Calculated properties

| crystal | space group | system | method | remark | result |
|---|---|---|---|---|---|
| Li8SiO6 | P63cm | - | r²SCAN | - | shortest Si–O bond length 1.63 Å; shortest Li–O bond length 1.91 Å |
| orthorhombic potassium thioantimonate | - | - | r²SCAN and r²SCAN+rVV10 | - | max. polar LO freq. 388 cm^-1 |
| montroydite (mercuric oxide) | - | - | r²SCAN+rVV10 and r²SCAN | - | wavenumber of the most intense infrared band 578 cm^-1; maximum IR mode intensity 467 km/mol; total infrared intensity 838 km/mol; max. polar LO freq. 664 cm^-1 |
| AgP$_3$O$_8$ | C2/m, #12 | hole transport | r²SCAN with spin–orbit coupling | The holes are so heavy that they may hop rather than move in bands, which the calculation assumes | S (900 K, doping 1e+18 cm⁻³) 841 μV/K; S (900 K, doping 1e+19 cm⁻³) 642 μV/K; S (900 K, doping 1e+20 cm⁻³) 443 μV/K; S (900 K, doping 1e+21 cm⁻³) 240 μV/K |
| zinc-blende ZnSe | F-43m, #216 | hole transport | r²SCAN with spin–orbit coupling | - | S (900 K, doping 1e+18 cm⁻³) 673 μV/K; S (900 K, doping 1e+19 cm⁻³) 475 μV/K; S (900 K, doping 1e+20 cm⁻³) 284 μV/K; S (900 K, doping 1e+21 cm⁻³) 133 μV/K |
| AgRhGeS4 | Imma | - | r²SCAN | without LO-TO splitting | highest-frequency Γ mode without LO–TO splitting 410 cm^-1 |
| CaAgP | P-62m | - | r²SCAN with spin–orbit coupling | The undoped crystal's own electrons and holes change the coefficient by 10 μV/K or more up to 10¹⁸ per cm³ at 300 K, up to 10¹⁹ at 600 K and up to 10¹⁹ at 900 K, and the second set's often at heavier doping and lower temperature too. Those values hang on the gap, and on giving electrons and holes the same relaxation time. r2SCAN usually makes a gap too narrow. HSE06 gives these bands a gap of 0.18 eV | carrier concentration n = p in the undoped material at 300 K 1.3e+18 per cm³; carrier concentration n = p in the undoped material at 600 K 4.3e+18 per cm³; carrier concentration n = p in the undoped material at 900 K 9e+18 per cm³ |
| BiNiTaO$_6$ | P4$_2$nm, #102 | 600 K | r²SCAN+U | - | a-axis lattice thermal conductivity of a single 100 nm grain 3.4 W/(m·K); lattice thermal conductivity κ$_L$ of an individual 100 nm crystallite along the b axis 3.4 W/(m·K); lattice thermal conductivity along the c axis within a single 100 nm grain 2.7 W/(m·K) |